rev-vdW-DF2 on r2SCAN+rVV10 geometries gives a single W adatom on suspended single-layer 1H-MoS2 containing one S vacancy in its upper face, at 2% biaxial tension (remark: not checked against measurements) a barrier to pass through the sheet from where it lands (from above) of 2.41 eV, a barrier to pass through the sheet from where it lands (from below) of 2.03 eV and a barrier to pass through the sheet from its deepest site of 2.44 eV.

r2SCAN+rVV10 predicts that one Pt atom on free-standing graphene with a trivacancy (remark: not checked against measurements; the atom falls into the opening, which then holds it; leaving the opening costs more) has a barrier to pass through the sheet from where it lands of 0.00 eV.

rev-vdW-DF2 on r2SCAN+rVV10 geometries predicts that single Bi atom on suspended single-layer GaSe with one V_Se in the top face (remark: not checked against measurements; may not be converged) has a barrier to pass through the sheet from where it lands (from above) of 2.94 eV and a barrier to pass through the sheet from where it lands (from below) of 0.52 eV.

RPBE on r2SCAN+rVV10 geometries gives one Pt atom on free-standing pristine monolayer 1H-MoS2, at 4% biaxial tension (remark: not checked against measurements; assumes that the spin changes freely) a barrier to pass through the sheet from where it lands of 2.41 eV.

rev-vdW-DF2 on r2SCAN+rVV10 geometries gives isolated Pd atom on free-standing monolayer 1H-MoS2 containing a tilt grain boundary of misorientation angle 21.8° made of 5- and 7-membered rings with Mo-Mo homoelemental bonds (remark: not checked against measurements) a barrier to pass through the sheet from where it lands of 2.09 eV.

r2SCAN+rVV10 predicts that one Re atom on free-standing monolayer h-BN with a four-atom hole (one B and its three neighbours) (remark: not checked against measurements; the path didn't fully converge; leaving the opening costs more) has a barrier to pass through the sheet from where it lands of 0.16 eV.

HSE06+rVV10 on r2SCAN+rVV10 geometries predicts that one Mg atom on defect-free freestanding single-layer 1T-HfSe2 (remark: not checked against measurements; may not be converged) has a barrier to pass through the sheet from where it lands of 3.14 eV.

rev-vdW-DF2 on r2SCAN+rVV10 geometries gives one Mo atom on free-standing monolayer h-BN with a single N vacancy (remark: not checked against measurements; assumes that the spin changes freely) a barrier to pass through the sheet from where it lands (from above) of 2.95 eV and a barrier to pass through the sheet from where it lands (from below) of 2.95 eV.